Simulation summary

| compound | case | method | remark | bond dissociation enthalpy at 298 K [kJ/mol] |
|---|---|---|---|---|
| gas-phase reaction Cu(Me-amd) → Cu + Me-amd | Me-amd: N,N'-dimethylacetamidinato | CCSD(T)//PBE0-D3(BJ) | not checked against measurements; the program warned about an electronic state | 280.8 |
| gas-phase reaction AlCl2(O2CH) → AlCl2 + O2CH | - | CCSD(T)//PBE0-D3(BJ) | not checked against measurements; a large T1 diagnostic; the program warned about an electronic state | 578.3 |